Q: What does r2SCAN give for a film, in (010) orientation, of Ca2VO4 (approximately 14 Å thick, indexed in the ordered unit cell, with Sr on the outermost Ca sites)?
A: The net magnetization is 0.14 μ_B/atom.

Q: What does r²SCAN+rVV10 give for a germanium dopant on an aluminum site (Ge_Al) (site 3 of 4) in Al2PAs in R3, No. 146 (sublattice concentration 1/16)?
A: The total magnetization of the cell is 1 μB and the maximum spin magnetic moment on a single atom is 0.113 μB.

Task: estimate the r²SCAN+rVV10 result for the (001) face of Hf2Sb in I4/mmm, No. 139 (18.9 Å thin film).
Answer: vacuum work function 4.27 eV

Q: What does HSE06 give for InGa4P4Sb in Imm2?
A: The average volume per atom is 22.8 Å^3/atom.

Task: estimate the PBEsol result for Sr2RhPt3Si4 in P-4m2, No. 115.
Answer: D(E) averaged from about 0.4 eV below to about 0.4 eV above E_F 0.465 states/eV per atom

Q: What does r²SCAN+D3(BJ)-ATM give for the (101) face of Nb2Ir2In in P4/mbm, No. 127 (9.6 Å thin film)?
A: The surface energy σ is 2.48 J/m2.

Q: What does r2SCAN give for an arsenic dopant on a germanium site (As_Ge) in TaW4Ge2Si8 in I4/mmm, No. 139 (25% As-doped)?
A: The D(E) averaged from about 0.4 eV below to about 0.4 eV above E_F is 0.178 states/eV per atom.

Q: What does PBEsol give for the (100) face of Ca2Pd2Cu in Fdd2, No. 43 (9.6 Å thin film)?
A: The vacuum work function is 3.35 eV.